Computed values

| compound | space group | system | functional | remark | result |
|---|---|---|---|---|---|
| CaAg2SiSe2S2 | C2 | - | r²SCAN+D3(BJ) | - | enthalpy of formation -0.9 eV per atom |
| NaGaSTe | Cc | on the lattice of AgGaSTe | DFT-HSE06 | without LO-TO splitting | maximum zone-center phonon frequency (no LO-TO splitting) 365 cm-1 |
| LaRu2SiAs | I4mm | - | DFT-HSE06 | - | atomic volume 18 Å^3/atom |
| Ga3B2NP4 | R3m | - | SCAN+rVV10 | - | enthalpy of formation -0.2 eV per atom |
| GaMg<sub>2</sub>PN<sub>4</sub> | No. 31 | biaxially strained by -0.8% in the (001) plane | r²SCAN+D3(BJ) | - | wavenumber of the lowest-lying optical phonon at the Brillouin zone centre (negative if imaginary) 155.9 cm-1; direction-averaged optical dielectric constant 4.317; orientationally averaged refractive index in the long-wavelength limit 2.078 |
| Pt<sub>2</sub>PdZrSc<sub>2</sub> | No. 15 | - | DFT-HSE06 | - | calculated band gap E<sub>g</sub> 0.0 eV |
| CsCdGaCl6 | P312 | - | DFT-HSE06 | - | calculated smallest direct gap 5.053 eV |
| IrLaCa | No. 107 | constrained to the CaLaNi lattice | DFT-r2SCAN | - | room-temperature resistivity 30 micro-ohm cm |
| NaLiAg2HfS4 | P-42m | - | DFT-PBEsol | - | atomic volume 24 Å^3/atom |
| Fe2CoPt6Ni3 | C2/m | - | DFT-PBEsol | - | mixing enthalpy with respect to P4/mmm FePt<sub>2</sub>Ni and P4/mmm CoPt<sub>2</sub>Ni 4.754 meV/atom; ν<sub>VRH</sub> 0.307; polycrystalline P-wave velocity 4.927 km s⁻¹; isotropic aggregate V<sub>S</sub> 2.599 km s⁻¹; Θ<sub>D</sub> (elastic) 366.9 K |
| ordered Ge<sub>1.5</sub>Si<sub>1.5</sub>C | No. 8 | - | r²SCAN+SOC | - | atomic volume 15 Å^3/atom |
| TiMoC | P31m | - | SCAN | - | calculated band gap E<sub>g</sub> 0.0 eV |
| InBrCl2 | P1 | - | SevenNet-l3i5+D3(BJ) (machine-learned potential) | - | highest Gamma-point phonon wavenumber of the calculated cell 254.3 cm-1; mixing enthalpy with respect to C2/m InCl<sub>3</sub> and C2/m InBr<sub>3</sub> 2.349 meV/atom |
| ordered LiGaSTe<sub>0.5</sub>Se<sub>0.5</sub> | No. 5 | - | DFT-PBEsol | - | static k value 9 |
| ordered W<sub>0.25</sub>Mo<sub>0.75</sub>S<sub>2</sub> | No. 187 | applied [1-100]–[0001] shear of +3.38% | r²SCAN+D3(BJ) | - | ΔE vs. the undeformed cell 1.032 meV/atom; shear stress σ<sub>s</sub> 0.520 GPa |
| B<sub>5</sub>P<sub>3</sub>Sb<sub>2</sub> | No. 160 | - | DFT-r2SCAN | doubtful: the gap is so narrow that the bands may be inverted | electron effective mass 0.35 m₀ |
| AcKTe<sub>2</sub> | No. 194 | - | DFT-r2SCAN | - | wavenumber of the lowest-lying optical phonon at the Brillouin zone centre (negative if imaginary) 21.44 cm-1; direction-averaged optical dielectric constant 5.140; orientationally averaged refractive index in the long-wavelength limit 2.267; optical anisotropy Δn (n<sub>e</sub> − n<sub>o</sub>) -0.247 |
| ordered MgScMo<sub>0.5</sub>W<sub>0.5</sub>O<sub>4</sub> | No. 12 | at 5 gigapascals | DFT-PBEsol | not the ground state | wavenumber of the lowest-lying optical phonon at the Brillouin zone centre (negative if imaginary) -369.5 cm-1 |
| ordered ZnSe<sub>0.5</sub>Te<sub>0.5</sub> | No. 156 | - | MACE-MPA-0 (machine-learned potential) | - | atomic volume 27 Å^3/atom |
| GaSb (gallium antimonide) | - | - | PET-OMat-S (machine-learned potential) | - | atomic volume 30 Å^3/atom |
| PbP<sub>2</sub>Te<sub>4</sub> | No. 166 | - | DFT (LDA) | - | atomic volume 26 Å^3/atom |
| Sc<sub>2</sub>CuLiS<sub>4</sub> | No. 121 | - | DFT-r2SCAN | - | wavenumber of the lowest-lying optical phonon at the Brillouin zone centre (negative if imaginary) 82.18 cm-1 |
| La<sub>2</sub>ZnN<sub>2</sub> | No. 139 | constrained to the MgLa<sub>2</sub>N<sub>2</sub> lattice | optB86b-vdW | - | electronic DOS in a window of about ±0.2 eV centered on the Fermi energy 0.312 states/eV per atom |
| Al<sub>2</sub>Ga<sub>4</sub>N<sub>5</sub>Sb | No. 156 | - | DFT-r2SCAN | - | electronic DOS in a window of about ±0.4 eV centered on the Fermi energy 0.089 states/eV per atom |
| Ta<sub>2</sub>SrS<sub>5</sub>O | No. 8 | uniaxial strain ε = -1% along [001] | DFT-r2SCAN | - | atomic volume 22 Å^3/atom |
| AgSbAs2 | I-42d | - | DFT-HSE06 | - | atomic volume 27 Å^3/atom |
| InY<sub>2</sub>CaS | No. 123 | - | BLYP+U | - | electronic DOS in a window of about ±0.2 eV centered on the Fermi energy 0.476 states/eV per atom |
| Pb<sub>2</sub>PtCaO<sub>6</sub> | No. 65 | uniaxial strain ε = +4.5% along [100] | MS-B86bl | doubtful: the average over energy may be far from the value at the Fermi level itself, and can even change the other way | electronic DOS in a window of about ±0.2 eV centered on the Fermi energy 0.283 states/eV per atom |
| B<sub>3</sub>AlP<sub>3</sub>As | No. 38 | at 3 gigapascals | DFT-HSE06 | - | calculated band gap E<sub>g</sub> 0.4 eV |
| ordered Sc<sub>0.625</sub>Ga<sub>0.375</sub>N | No. 166 | - | DFT-PBEsol | - | wavenumber of the lowest-lying optical phonon at the Brillouin zone centre (negative if imaginary) 63.56 cm-1; direction-averaged optical dielectric constant 9.533; isotropic average of the lattice thermal conductivity tensor at 300 K 9.204 W m-1 K-1; 300 K lattice thermal conductivity (LTC) transverse to the c axis 10.10 W m-1 K-1; average κ<sub>L</sub> at 300 K (isotopically pure) 9.245 W m-1 K-1; orientationally averaged refractive index in the long-wavelength limit 3.088 |
| AuInSc<sub>2</sub>O<sub>6</sub> | No. 2 | - | DFT (LDA) | doubtful: it includes the strain energy of another functional's geometry | mixing enthalpy with respect to P-1 Sc<sub>3</sub>AuO<sub>6</sub> and P-1 In<sub>3</sub>AuO<sub>6</sub> 3.385 meV/atom |
| CdCoRhSc | No. 44 | - | HSE12s | - | net magnetic moment μ 0.4 Bohr magnetons per atom |